Formula; Space group; Functional; Electron band mass [m_e]
Hf3S5Se; P3m1; GGA-PBE; 0.55
Ba1 O6 Sn1 Ti2; Amm2; GGA-PBEsol; 0.84